With r2SCAN+rVV10, we obtain for the reaction Zn(C2H5)2(g) → ZnC2H5* + C2H5* (dissociative adsorption; ZnC2H5 goes to the As atom and C2H5 to the Ga atom) at two top atoms that face each other across a trough (bare Ga and bare As) on clean GaAs (110) (1.35 nm² surface cell) a Zn-As distance at the transition state (a bond that the reaction forms) of 2.76 Å, a C-Ga distance at the transition state (a bond that the reaction forms) of 2.24 Å, a Zn-C distance at the transition state (a bond that the reaction breaks) of 2.09 Å and a lower bound on the transition state's imaginary frequency of 275 cm-1.